First-principles data

We ran r2SCAN on Cs(Cl₂)(NO₃)₂ (space group P-1) and found that its spin polarization of the current is -100 %.
When Pu₂Br₅ (space group P2₁/m) is calculated with r2SCAN+rVV10, the spin polarization of the current is 100 %.